Computed values

Ag5Pd5Sn2 (space group Pmmm, no. 47) / MS-B86bl / density of states within about 0.4 eV of the Fermi energy: 0.370 states/eV per atom
niobium(III) nitride (NbN) (space group Cmcm, no. 63) / rSCAN / density of states within about 0.4 eV of the Fermi energy: 0.308 states/eV per atom
Ta4FeP (space group P4/mcc, no. 124), +2.4% biaxial strain in the (001) plane / DFT (LDA) / density of states within about 0.4 eV of the Fermi energy: 0.907 states/eV per atom
Fe2CoNiGe8 (space group Immm, no. 71), +0.8% biaxial strain in the (010) plane / DFT-HSE06 / density of states within about 0.4 eV of the Fermi energy: 0.218 states/eV per atom / spin polarization near the Fermi level: 7.27 % / highest spin moment of any atom: 1.498 μB
HfZr4Se5Te5 (space group P3m1, no. 156) / rev-vdW-DF2 / density of states within about 0.4 eV of the Fermi energy: 0.289 states/eV per atom
FePt2Zn (space group Pmmm, no. 47), spins 120° spiral / AM05 / density of states within about 0.4 eV of the Fermi energy: 0.856 states/eV per atom / highest spin moment of any atom: 2.945 μB / ΔE vs. the FM-start solution: 113.0 meV per Fe atom
Hf2Mn4Al3 (space group P-3m1, no. 164), spins ferromagnetic / DFT-PBEsol / density of states within about 0.4 eV of the Fermi energy: 0.761 states/eV per atom / spin polarization near the Fermi level: -56.55 % / highest spin moment of any atom: 1.407 μB
Nb3MnSi2Sn2 (space group P-6m2, no. 187) / DFT-HSE06 / density of states within about 0.4 eV of the Fermi energy: 0.322 states/eV per atom / spin polarization near the Fermi level: -1.16 % / highest spin moment of any atom: 3.634 μB